Simulation summary

Formula  Space group  System  Method  Result
Hf2ZrRh4Si4  Immm  -  DFT-r2SCAN  rigidity modulus 98.9 GPa; modulus of elasticity in tension 255 GPa; Poisson ratio 0.29; D_calc 9.50 g cm⁻³; bulk modulus 203 GPa; universal anisotropy 0.25
CuAl5  P4/mmm  -  DFT-r2SCAN  interband imaginary permittivity ε″ at 3 eV 10; interband imaginary permittivity ε″ at 5 eV 2.5
Sr3Pa2PuAs6  C2/m  -  r2SCAN+rVV10  Bader volume averaged over Sr sites 19.7 Å3; Bader volume averaged over Pa sites 21.9 Å3; Bader volume averaged over Pu sites 22.4 Å3; Bader volume averaged over As sites 34.7 Å3
tetragonal RbTlS2H2  I4/m  -  DFT-r2SCAN  V/N 22.3 Å³ per atom
monoclinic Co2LiO4  C2/c  -  r2SCAN+U  Néel temperature 14 K; T_ord (mean field) 20 K; asymptotic Curie temperature -17 K; magnon band width 12 meV; max. magnon speed 4.5 km s⁻¹; minimum spin-wave velocity 1.9 km s⁻¹
monoclinic ordered Sr3As0.5P1.5  P21/c  -  r2SCAN+rVV10  K/μ 1.99; P-wave velocity VP 3.99 km s⁻¹; transverse speed of sound 2.19 km s⁻¹; average acoustic velocity 2.44 km s⁻¹; θ_Debye 225 K; glass limit of κ_lat 0.45 W/(m K)
YbRhIn4  Pmma  -  DFT-r2SCAN  calculated band gap Eg 0.00 eV
orthorhombic Sn8PtY4  Pmm2  Mössbauer hyperfine parameters of 119Sn  DFT-r2SCAN  mean IS (vs. CaSnO3 or SnO2) 2.06 mm/s